Simulation summary

DFT-PBEsol run on GaNb4S8 (F-43m, #216) finished: D(E) averaged from about 0.4 eV below to about 0.4 eV above EF = 0.491 states/eV per atom
AM05 run on Sc3Ti5N8 (R-3m), +2% uniaxial strain along [1-100] finished: D(E) averaged from about 0.4 eV below to about 0.4 eV above EF = 0.358 states/eV per atom